La2Pt4GaGe3 (P-4m2, no. 115) | r2SCAN | states at Fermi level with spin-orbit coupling 0.49 per eV per atom
κ-Hf9Re4B | r2SCAN | states at the Fermi level per eV per atom of its element (Hf 5d) 0.54 | states at the Fermi level per eV per atom of its element (Re 5d) 0.43 | states at the Fermi level per eV per atom of its element (B 2p) 0.059
BaSrMo2O8 (I-4m2, no. 119) | r2SCAN | mean Bader charge (Ba) 1.67 e | mean Bader charge (Sr) 1.71 e | mean Bader charge (Mo) 2.70 e | mean Bader charge (O) -1.10 e
Ba3Ca2Mg2Au4 (P-3m1) | r2SCAN | mean Bader basin volume (Ba) 30.9 Å³ | mean Bader basin volume (Ca) 17.9 Å³ | mean Bader basin volume (Mg) 14.7 Å³ | mean Bader basin volume (Au) 49.4 Å³